Calculated properties

According to r2SCAN+rVV10, TeClF5 (tellurium chloride pentafluoride) [P1] has a ΔH_f of -1.98 eV atom⁻¹.